ωB97M-V//PBE0-D3(BJ) run on gas-phase reaction CdH2 → Cd + H2 (remark: not checked against measurements; unsure, as CCSD(T) disagrees) finished: reaction enthalpy at 298 K = -38.6 kJ/mol, Gibbs energy of reaction at 298 K and 1 bar = -65 kJ/mol, Gibbs energy of reaction at 500 K and 1 bar = -84 kJ/mol, Gibbs energy of reaction at 700 K and 1 bar = -103 kJ/mol
PW6B95-D3(BJ)//ωB97X-D3(BJ) run on gas-phase abstraction Ru(dmbd)(CO)3 + Cl → Ru(CH3C(CH2)C(CH2)CH2)(CO)3 + HCl, dmbd: 2,3-dimethylbutadiene (remark: the same calculation in ωB97M-V missed its lab check on transition metals' reaction enthalpies) finished: reaction enthalpy at 298 K = -46.4 kJ/mol
PW6B95-D3(BJ)//ωB97X-D3(BJ) run on gas-phase ligand-exchange reaction TiCl4 + Al(C2H5)3 → Ti(C2H5)Cl3 + Al(C2H5)2Cl (remark: not checked against measurements) finished: reaction enthalpy at 298 K = -34.1 kJ/mol
ωB97M(2)//PBE0-D3(BJ) run on gas-phase reaction cyclo[C(CO)CHCHCHCH] → cyclo[CCHCHCHCH] + CO (remark: not checked against measurements) finished: reaction enthalpy at 298 K = 327.9 kJ/mol
PBE0-D3(BJ)//ωB97X-D3(BJ) run on gas-phase proton-transfer reaction MoOF4 + CH3OH → MoO(CH3O)F3 + HF (remark: the same calculation in ωB97M-V missed its lab check on transition metals' reaction enthalpies) finished: reaction enthalpy at 298 K = -10.4 kJ/mol
r²SCAN-D4//PBE0-D3(BJ) run on gas-phase reaction SnCp2 + H2O → SnCp(OH) + CpH (remark: not checked against measurements) finished: reaction enthalpy at 298 K = 20.6 kJ/mol
CCSD(T)//ωB97X-D3(BJ) run on homogeneous gas reaction Nb(CH3)3Cl2 + SiH2 → Nb(SiH2Cl)(CH3)3Cl (bond insertion) (remark: the same calculation in ωB97M-V missed its lab check on transition metals' reaction enthalpies; the bond is only partly broken in the product) finished: reaction enthalpy at 298 K = -169.2 kJ/mol
rev-vdW-DF2//PBE0-D3(BJ) run on gas-phase reaction BHI2 → BHI + I (remark: not checked against measurements) finished: reaction enthalpy at 298 K = 338.7 kJ/mol
PW6B95-D3(BJ)//ωB97X-D3(BJ) run on the gas-phase protolysis Ru(C2H5)Cp(CO)2 + HCOOH → Ru(C2H5)(HCOO)(CO)2 + CpH (remark: the same calculation in ωB97M-V missed its lab check on transition metals' reaction enthalpies) finished: reaction enthalpy at 298 K = 88.3 kJ/mol
ωB97M-V//PBE0-D3(BJ) run on gas-phase reaction CH2CCHC(CH2)OH → CH2CCHCCH + H2O (remark: not checked against measurements) finished: reaction enthalpy at 298 K = 133.1 kJ/mol
CCSD(T)//PBE0-D3(BJ) run on gas-phase reaction Zr(NHEt)(NMe2)3 → ZrH(NMe2)3 + HN=CHMe (remark: not checked against measurements) finished: reaction enthalpy at 298 K = 177.8 kJ/mol
r²SCAN-D4//PBE0-D3(BJ) run on gas-phase reaction Ti(C5Me5)(OtBu)3 → Ti(C5Me5)(OH)(OtBu)2 + Me2C=CH2 (remark: not checked against measurements) finished: reaction enthalpy at 298 K = 66.1 kJ/mol